GaAlO3 in P2/c, (10-1) surface, slab: large | the study of adsorption in HSE06+D4 (starting from r2SCAN's structures) | HSE06-D4 adsorption energy of OH 1.39 eV
scheelite-type AgTcO₄, (112)-oriented surface | the study of adsorption in HSE06+D4 (starting from r2SCAN's structures) | HSE06-D4 adsorption energy of OH 2.16 eV
Mg₂PtSn₂O₈ in C2/m, (100)-oriented surface, slab: large | the study of adsorption in HSE06+D4 (starting from r2SCAN's structures) | HSE06-D4 adsorption energy of OH 1.93 eV
SrCu2O4 in Pbcm, (100) surface, slab: large | the study of adsorption in HSE06+D4 (starting from r2SCAN's structures) (remark: at this coverage) | HSE06-D4 adsorption energy of OH 2.14 eV
garnet-type Ca₃Tm₂Ge₃O₁₂, (110)-oriented surface | the study of adsorption in HSE06+D4 (starting from r2SCAN's structures) | HSE06-D4 adsorption energy of OH 0.41 eV
ZnNiMnO₄ in P4₁22, (110)-oriented surface, slab: large | the study of adsorption in HSE06+D4 (starting from r2SCAN's structures) | HSE06-D4 adsorption energy of OH 0.94 eV
BiTa₇O₁₉ in P6̄c2, (0001)-oriented surface | the study of adsorption in HSE06+D4 (starting from r2SCAN's structures) | HSE06-D4 adsorption energy of OH 0.68 eV
Fe2Mo3O12 in Ia-3d, (100) surface | the study of adsorption in HSE06+D4 (starting from r2SCAN's structures) | HSE06-D4 adsorption energy of OH 2.00 eV
thortveitite (Sc₂Si₂O₇), (110)-oriented surface, slab: large | the study of adsorption in HSE06+D4 (starting from r2SCAN's structures) | HSE06-D4 adsorption energy of OH 1.96 eV
M'-YTaO₄ in P2/c, (010)-oriented surface, slab: large | the study of adsorption in HSE06+D4 (starting from r2SCAN's structures) | HSE06-D4 adsorption energy of OH 2.00 eV
orthorhombic SrHfO₃ in Pnma, (001)-oriented surface, slab: large | the study of adsorption in HSE06+D4 (starting from r2SCAN's structures) | HSE06-D4 adsorption energy of OH 0.91 eV
MnGaO₃ in P1̄, (100)-oriented surface, slab: large | the study of adsorption in HSE06+D4 (starting from r2SCAN's structures) | HSE06-D4 adsorption energy of OH 1.37 eV
LuCu₃O₆ in C2/m, (001)-oriented surface, slab: large | the study of adsorption in HSE06+D4 (starting from r2SCAN's structures) | HSE06-D4 adsorption energy of OH 1.43 eV
triclinic CuWO₄ in P1̄, (010)-oriented surface, slab: large | the study of adsorption in HSE06+D4 (starting from r2SCAN's structures) | HSE06-D4 adsorption energy of OH 2.45 eV
Bi3Ta4SbO16 in P2/c, (100) surface, slab: large | the study of adsorption in HSE06+D4 (starting from r2SCAN's structures) | HSE06-D4 adsorption energy of OH 1.75 eV
Mg₅Nb₄O₁₅ in P3̄, (0001)-oriented surface, slab: large | the study of adsorption in HSE06+D4 (starting from r2SCAN's structures) | HSE06-D4 adsorption energy of OH 2.11 eV